First-principles data

Task: estimate the r²SCAN+rVV10 result for Rb3Y2BiSe6 (C2/m).
Answer: heat of formation -1.67 eV per atom

Q: What does r²SCAN give for perovskite F3KZn?
A: The heat of formation is -2.84 eV per atom.

Q: What does r²SCAN give for BaSr4Zn5 (P4/mmm)?
A: The heat of formation is -0.16 eV per atom.

Q: What does r²SCAN give for ZnInGa (C2/m)?
A: The heat of formation is 0.06 eV per atom.

Task: estimate the r²SCAN+U result for Tl2Co(SO4)2·6H2O (No. 14).
Answer: heat of formation -1.28 eV per atom

Task: estimate the r²SCAN result for Ga3MgSc4 (No. 166).
Answer: heat of formation -0.54 eV per atom

Task: estimate the r²SCAN result for Hg19Rb5 (No. 87).
Answer: heat of formation -0.24 eV per atom

Task: estimate the r²SCAN+rVV10 result for CrCs2PdS4 (No. 70).
Answer: heat of formation -0.97 eV per atom

Q: What does r²SCAN give for Ca2Pd2Pt (No. 15)?
A: The heat of formation is -0.76 eV per atom.

Task: estimate the r²SCAN result for AsGe (No. 107).
Answer: heat of formation 0.09 eV per atom

Task: estimate the r²SCAN+rVV10 result for Br2O2Sr2Zn (No. 139).
Answer: heat of formation -2.42 eV per atom

Task: estimate the r²SCAN result for Mo5TaV4 (No. 123).
Answer: heat of formation -0.12 eV per atom